Computed values

compound & system & method & remark & C_Q(¹⁷O) [MHz] & η (EFG) \\
\hline
InGaZnO₄ in the amorphous phase & O atom (bonded to 1 Ga and 3 Zn; 3.02 Å from the defect) at an O vacancy holding one H (charge -1; as H on metal; the missing O was bonded to 1 Ga and 2 Zn; nearest metals Ga at 1.7 Å, Zn at 1.9 Å, Zn at 2.1 Å, Ga at 3.2 Å and Ga at 3.6 Å) & r2SCAN & such values missed their lab check; a learned potential made the glass; it may ionize in a larger cell; metals trap two of the electrons, and in HSE06 such forms are almost never as stable as charge +1; the sign means little, as η is near 1 & -3.06 & 0.91 \\